Simulation summary

r2SCAN+rVV10 gives a Ru atom (bonded to 10 C) of intact adsorbed Ru(EtCp)2 on pristine ruthenium (0001) substrate (adsorbed at a surface density of 0.99 × 10¹⁴ per cm²) (remark: at best metastable, as a reacted form is lower) a shortest bond length Ru-C of 2.16 Å, a longest bond length Ru-C of 2.23 Å and a height above the adsorbate-free surface's top heavy atom of 4.1 Å.